Computed values

coincidence interface of Al-terminated θ-CuAl2(001) with O-terminated α-quartz SiO2(0001), domain-matched at 3:5 surface unit cells, 15° twist, SiO₂ carrying strains of 3.5% and -0.4% by r²SCAN (remark: an idealized interface; the partner is strained, as a thick film wouldn't be; a lower structure may exist; the partner has distorted) -> d_min(Al-O) across the interface 1.76 Å, d_min(Al-Si) across the interface 2.87 Å, d_min(Cu-O) across the interface 3.07 Å, d_min(Cu-Si) across the interface 4.09 Å
clean W(110), reaction MoO2Cl2 → MoOCl2* + O* at a full inhibitor layer of 3-hexyne (bound by hexyne → C6H9* + ½ H2; 3.4 per nm²), 1.48 nm² periodic slab model by rev-vdW-DF2//r2SCAN+rVV10 (remark: not checked against measurements; from a constrained structure, not a true saddle; the top may be a constrained point on the way into the layer) -> E_TS relative to the separated reactants 0.05 eV, shift of the transition-state energy by the inhibitor, inhibited less uninhibited surface, each at its best site 4.43 eV
unimolecular decomposition of CuCl(NH₂)(g) to Cu(NH₂)(g) and Cl(g) by ωB97M-V//ωB97X-D3(BJ) (remark: not checked against measurements; the double hybrid and the other functionals disagree) -> bond dissociation energy (BDE) at 0 K 3.50 eV
zincblende GaP, H interstitial defect (Hᵢ), q = +1, n_def = 1 × 10²⁰ cm⁻³, no scattering by free carriers by r2SCAN + T-matrix and Boltzmann transport (remark: this method missed its lab check on dopants that give free carriers; the defect's scattering is probably a little low; rough, as an atom is too loosely held to be harmonic) -> κ_lat(200 K) 49.7 W/m-K, κ_lat(400 K) 28.1 W/m-K, κ_lat(600 K) 20.1 W/m-K
amorphous In-Zn oxide (In:Zn = 2:1), O atom (bonded to 2 In and 1 Zn; 2.77 Å from the defect) at an O vacancy holding one H (charge -1; as H on metal; the missing O was bonded to 3 In and 1 Zn; nearest metals In at 1.8 Å, In at 2.0 Å, Zn at 2.1 Å, In at 3.2 Å and In at 3.4 Å) by LAK on r2SCAN geometries (remark: such values missed their lab check; a learned potential made the glass; it may ionize in a larger cell; metals trap two of the electrons, and in HSE06 such forms are almost never as stable as charge +1; includes a lasting rearrangement of the glass) -> NQCC C_Q for ¹⁷O 4.58 MHz
*CH₃C(CH)C(CH₂)CH₃ + *O → *CH₃C(CH)C(CH)CH₃ + *OH on Ru(101̄1) by optB88-vdW//rev-vdW-DF2 (remark: not checked against measurements) -> ΔE of reaction with adsorbates at infinite separation 0.07 eV
amorphous In-Ga oxide (In:Ga = 1:1), O atom (bonded to 1 In and 2 Ga at 1.84 to 2.17 Å), defect-free, quenched sample 1 by r2SCAN with semicore states (remark: such values missed their lab check; a learned potential made the glass) -> NQCC C_Q for ¹⁷O 4.71 MHz
gaseous Zr(tBu)Cl3, name: (tert-butyl)trichlorozirconium by B2GP-PLYP-D3(BJ)//ωB97X-D3(BJ) (remark: not checked against measurements) -> vertical ionization energy 8.87 eV, adiabatic ionization energy (AIE) 8.13 eV, EA (vertical) 0.51 eV, adiabatic electron affinity 1.07 eV, vertical photodetachment energy of the anion 1.59 eV
non-crystalline Si₃N₄ with 4.3 surface NH₂ and 4.3 surface NH per square nanometer, reaction Ru(tmm)(CO)3 → Ru(tmm)(CO)2* + CO (Ru(tmm)(CO)3 = tricarbonyl(trimethylenemethane)ruthenium), 1.16 nm² periodic slab model by r2SCAN+rVV10 (remark: not checked against measurements; its edge-sharing tetrahedra may be unusually reactive; one patch of a glass that a learned potential made; the slab has a lower form) -> reaction energy to the adsorbed products, relative to the separated reactants 0.17 eV, ΔE_r for non-interacting reactants going to non-interacting products 0.40 eV, by-product desorption energy 0.23 eV
amorphous InGaZnO4 (cooled at 270 K/ps), In atom (bonded to 6 O; 2.74 Å from the defect) at interstitial H (charge -1; as a hydroxyl; nearest metals Zn at 2.3 Å, In at 2.5 Å, In at 2.6 Å, In at 2.7 Å and In at 2.9 Å) by LAK on r2SCAN geometries (remark: such values missed their lab check, which had only other elements; a learned potential made the glass; metals trap two of the electrons, and in HSE06 such forms are almost never as stable as charge +1) -> ¹¹⁵In NMR quadrupolar coupling parameter C_Q -288 MHz
adsorbed N₂H₄ on a bare monoclinic ZrO₂ (1̄11) surface, not dissociated, surface concentration 0.75E14 cm-2 by ωB97M-V//r2SCAN+rVV10 -> E_ads (negative for stable adsorption) -1.96 eV
thermal ALD of Mo on Mo(110) from Mo(C6H6)2, then CH3CH2OH, doses: 10 Pa for 2 s then 100 Pa for 10 s, with 5 s purges by a mean-field microkinetic model on rev-vdW-DF2 (worse than guessing on published processes) (remark: this model missed its lab check; the model has no sink for the precursor's carbon, so any that stays limits growth; no growth of Mo, with solid C favoured; that may be false, as this functional puts deposition too far uphill; the precursor alone deposits more if its residues can form a compound) -> net growth per cycle (GPC) of Mo at 400 °C 0.00 atoms/nm²